cubic BaZrO₃ (space group Pm3̄m), cleavage along the (100) plane, cubic perovskite structure by r2SCAN (remark: this method missed its lab check; may depend on the slab's thickness; leaves out plastic flow and lattice trapping) → Griffith fracture toughness K_Ic (min. over crack front orientations) 0.79 MPa m^0.5, Griffith fracture toughness K_Ic (max. over crack front orientations) 0.80 MPa m^0.5
tetragonal TiO₂ (space group P4₂/mnm), cleavage along the (101) plane, rutile-type structure by r2SCAN (remark: this method missed its lab check; may depend on the slab's thickness; leaves out plastic flow and lattice trapping) → Griffith fracture toughness K_Ic (min. over crack front orientations) 0.75 MPa m^0.5, Griffith fracture toughness K_Ic (max. over crack front orientations) 0.77 MPa m^0.5